DFT results

## amorphous InGaZnO4, O atom (bonded to 1 In, 1 Ga and 1 Zn; 3.35 Å from the defect) at an O vacancy (charge 0; the missing O was bonded to 2 In and 2 Zn; nearest metals In at 1.4 Å, Zn at 1.8 Å, In at 2.4 Å, Zn at 2.8 Å and In at 3.8 Å)
HSE06 on r²SCAN geometries results
remark: such values missed their lab check; a learned potential made the glass
¹⁷O quadrupole coupling constant (C_Q): 4.63 MHz